DFT results

V_O near the a-Al2O3/a-SiO2 interface (a-Al2O3 side, 1.2 Å from interface 1, site with 3 Al nearest neighbors) was studied in TASK (remark: one site in one model; a metastable level in HSE06; a nearby site is lower; a lower state of another sort isn't counted; includes a wider rearrangement of the stack; a lower structure may be missing; the same calculation in HSE06 missed its lab check), where its trap energy E_T − E_V for the +2/+1 transition, with respect to the a-Al2O3 valence band equals 4.13 eV.